{"formula": "a shorted capacitor of tetragonal (P4mm) PbTiO3 (001) between Pt(001) electrodes", "case": "17 cation planes thick, ending in PbO, fcc Pt strained to fit the film, single domain, with Ba in place of all the outermost cations at its top interface", "xc": "LDA on r2SCAN+rVV10 geometries", "remark": "not checked against measurements; carriers spilled into the film in r2SCAN+rVV10, so barriers and fields reflect a pinned band edge, not the interface; an interface reacted", "change in mean electron barrier of both interfaces on polarization reversal (P_up − P_down) [eV]": -0.58}
{"formula": "a shorted capacitor of polar (Pca21) Hf0.5Zr0.5O2 (001) between W(110) electrodes", "case": "8 cation planes thick, ordered alloy, bcc W strained to fit the film, abrupt single-domain model, polarization counted from cubic fluorite, with W in place of all the outermost cations and 1 O added for each outermost cation at its top interface", "xc": "RPBE on r2SCAN+rVV10 geometries", "remark": "not checked against measurements", "change in mean electron barrier of both interfaces on polarization reversal (P_up − P_down) [eV]": -0.62, "energy difference between the two polarisation directions (upward minus downward) [J/m2]": -0.11}
{"formula": "tetragonal-phase (P4mm) BaTiO3(001) with RuO2-terminated SrRuO3(001) top and bottom contacts shorted together", "case": "17 cation planes thick, ending in BaO, cubic perovskite SrRuO3 strained to fit the film, abrupt single-domain model, with Ca in place of all the outermost cations at its top interface", "xc": "RPBE on r2SCAN+rVV10 geometries", "remark": "not checked against measurements; sensitive to spin; a band edge may be pinned at the Fermi level; a band edge is near the Fermi level in r2SCAN+rVV10, so carriers may spill into the film", "change in mean electron barrier of both interfaces on polarization reversal (P_up − P_down) [eV]": 0.05}
{"formula": "shorted metal-ferroelectric-metal structure of Pca2_1 Hf0.5Zr0.5O2(111) with Ru(0001) as top and bottom electrodes", "case": "6 cation planes thick, ordered alloy, hcp Ru strained to fit the film, abrupt single-domain model, polarization counted from cubic fluorite, with 1/2 O removed for each outermost cation at its top interface", "xc": "r2SCAN+rVV10", "remark": "not checked against measurements", "change in mean electron barrier of both interfaces on polarization reversal (P_up − P_down) [eV]": -0.15, "energy difference between the two polarisation directions (upward minus downward) [J/m2]": -0.15, "top-electrode voltage that equalises the energies of the two polarisation states (to first order) [V]": 0.22}
{"formula": "zero-bias junction of FE Hf0.5Zr0.5O2(001) (Pca2_1) with Ti-terminated TiN(111) on both sides", "case": "8 cation planes thick, ordered alloy, rock-salt TiN strained to fit the film, abrupt single-domain model, polarization counted from cubic fluorite, with 1/2 N added for each outermost cation at its top interface", "xc": "LDA on r2SCAN+rVV10 geometries", "remark": "not checked against measurements; a band edge is near the Fermi level in r2SCAN+rVV10, so carriers may spill into the film", "change in mean electron barrier of both interfaces on polarization reversal (P_up − P_down) [eV]": -0.20}
{"formula": "shorted metal-ferroelectric-metal structure of Pca2_1 Hf0.5Zr0.5O2(001) with Mo(110) as top and bottom electrodes", "case": "8 cation planes thick, ordered alloy, bcc Mo strained to fit the film, abrupt single-domain model, polarization counted from cubic fluorite, with 1/6 O added for each outermost cation at its top interface", "xc": "TASK on r2SCAN+rVV10 geometries", "remark": "not checked against measurements", "change in mean electron barrier of both interfaces on polarization reversal (P_up − P_down) [eV]": 0.10}
{"formula": "shorted capacitor of polar (Pca21) Hf0.5Zr0.5O2 (001) on Ti-ended TiN(111) and under W(110)", "case": "8 cation planes thick, ordered alloy, rock-salt TiN and bcc W strained to fit the film, abrupt single-domain model, polarization counted from cubic fluorite", "xc": "PBEsol on r2SCAN+rVV10 geometries", "remark": "not checked against measurements", "change in mean electron barrier of both interfaces on polarization reversal (P_up − P_down) [eV]": 0.51, "energy difference between the two polarisation directions (upward minus downward) [J/m2]": -0.68}
{"formula": "shorted thin-film capacitor of wurtzite-structured Al0.67Sc0.33N(0001) with Ti-terminated TiN(111) as top and bottom electrodes", "case": "8 cation planes thick, ordered alloy with zigzag chains of the rarer cation, rock-salt TiN strained to fit the film, abrupt single-domain model, with 1/3 N removed for each outermost cation at its top interface", "xc": "TASK on r2SCAN+rVV10 geometries", "remark": "not checked against measurements; the electrode is strained by up to 5.6%", "change in mean electron barrier of both interfaces on polarization reversal (P_up − P_down) [eV]": -0.55}
{"formula": "MFM capacitor of tetragonal (P4mm) KNbO3 (001) with its TiC(001) top and bottom electrodes shorted", "case": "16 cation planes thick, ending in NbO2 below and KO above, rock-salt TiC strained to fit the film, abrupt single-domain model", "xc": "TASK on r2SCAN+rVV10 geometries", "remark": "not checked against measurements; the electrode is strained by up to 8.1%; sensitive to the k-mesh; carriers spilled into the film in r2SCAN+rVV10, so barriers and fields reflect a pinned band edge, not the interface", "change in mean electron barrier of both interfaces on polarization reversal (P_up − P_down) [eV]": -0.09}
{"formula": "short-circuited Pt(111)/wurtzite Al0.67Sc0.33N(0001)/Pt(111) capacitor", "case": "8 cation planes thick, ordered alloy with zigzag chains of the rarer cation, fcc Pt strained to fit the film, abrupt single-domain model, with 1/3 N removed for each outermost cation at its top interface", "xc": "LDA on r2SCAN+rVV10 geometries", "remark": "not checked against measurements; a band edge may be pinned at the Fermi level", "change in mean electron barrier of both interfaces on polarization reversal (P_up − P_down) [eV]": -0.88}
{"formula": "a shorted capacitor of tetragonal (P4mm) PbTiO3 (001) between Rh-ended RhAl(001) electrodes", "case": "16 cation planes thick, ending in TiO2 below and PbO above, CsCl-type RhAl strained to fit the film, abrupt single-domain model", "xc": "PBEsol on r2SCAN+rVV10 geometries", "remark": "not checked against measurements; the electrode is strained by up to 7.8%; carriers spilled into the film in r2SCAN+rVV10, so barriers and fields reflect a pinned band edge, not the interface", "change in mean electron barrier of both interfaces on polarization reversal (P_up − P_down) [eV]": 0.50}
{"formula": "slab of Pca2_1 Hf0.5Zr0.5O2(001) in contact on both sides with the Si face of short-circuited CoSi2(001) electrodes", "case": "8 cation planes thick, ordered alloy, fluorite-type CoSi2 strained to fit the film, abrupt single-domain model, polarization counted from cubic fluorite, with 1 O removed for each outermost cation at its top interface", "xc": "r2SCAN+rVV10", "remark": "not checked against measurements; the electrode is strained by up to 5.1%", "change in mean electron barrier of both interfaces on polarization reversal (P_up − P_down) [eV]": -0.67, "energy difference between the two polarisation directions (upward minus downward) [J/m2]": 0.93, "top-electrode voltage that equalises the energies of the two polarisation states (to first order) [V]": -0.95}